DFT results

hexagonal GaInSeTe (P-6m2, No. 187), point defect V_{Se}^{×}, at the Se-rich extreme by r2SCAN → E_form 2.71 eV
RbBiZnTe3 (Cmcm) by r2SCAN+rVV10 → net magnetic moment μ 0.00 μ_B/atom
quadruple perovskite Cu3Mn4O12Sm by r2SCAN (remark: 4f moments left out) → largest atomic magnetic moment 2.72 Bohr magnetons, saturation magnetization 0.61 T, unsigned degree of spin polarisation at EF 100 %, ferromagnetic stabilization energy relative to the lowest competing magnetic order -81 meV per magnetic atom
orthorhombic InSbSe (Pnma, No. 62) by HSE06 → Nv*K* for holes (HSE06) 2.0, mh* in the lightest direction (HSE06) 0.42 mₑ, largest principal hole effective mass (HSE06) 0.83 mₑ, min[E_VB1(k) − E_VB2(k)] for the top two valence bands near the VBM (HSE06) 0.07 eV, assured p-type complexity factor at the HSE06 level 2.0, assured valence-band density of states effective mass at the HSE06 level 0.86 mₑ
orthorhombic AuBaGe3Sr (Fmmm, No. 69) by r2SCAN → ΔEf -0.72 eV atom⁻¹
hexagonal C2GaHf3 (P63/mmc, No. 194), dilute solid solution of chromium by PBEsol → solution energy of Cr 0.81 eV, enthalpy of dissolution per Cr atom at saturation 0.85 eV, ΔV per Cr atom -9.9 Å³
monoclinic Bi2O6S (C2/c, No. 15), point defect H_{i} by the study of a defect in HSE06 (with r2SCAN+rVV10's lattice and size correction) → depth of the defect donor level from the conduction band edge (HSE06 hybrid functional) 0.80 eV, defect acceptor ionization energy EA − EV calculated with HSE06 3.24 eV, HSE06 ionization energy of the deepest defect level, measured from the nearer band edge 0.80 eV, E_f(H_i⁺, EF = E_VBM) from HSE06 referenced to H2(g) -1.42 eV
trigonal Ca7O48Te8Ti8Zn (P312, No. 149) by r2SCANh → ΔEf -2.38 eV atom⁻¹